BaCl₂O₆ [Fdd2, No. 43] by r²SCAN -> electron DOS mass m_de 5.3 mₑ, conduction-band effective DOS at 300 K 3e+20 per cm³, CB1–CB2 separation 0.00 eV, effective hole mass 13 mₑ, effective hole mass for density of states calculations 12 mₑ, hole effective density of states (Nv) at 300 K 1.1e+21 per cm³
C₁₂H₁₆N₆O₆ [P2₁/c, No. 14] by r²SCAN+rVV10 -> CB effective mass m_e* at 2° from the a* direction 1.1 mₑ, effective mass of electrons at an angle of 2° to the crystallographic c axis 9.5 mₑ, effective electron mass in the b direction 19 mₑ
intermetallic LaRuCu [Imma, No. 74] by r²SCAN -> unscreened plasma frequency 3.88 eV, Fermi velocity v_F (rms) 3.90 ×10⁵ m/s, ρλ 13.4 ×10⁻¹⁶ Ω m², smallest principal plasma frequency 2.88 eV, largest intraband plasma frequency 5.04 eV, best-axis ρλ 8.43 ×10⁻¹⁶ Ω m²
intermetallic Ca₂RhGa₆ [C2/m, No. 12] by r²SCAN -> ρλ product along the least favorable axis 29.9 ×10⁻¹⁶ Ω m²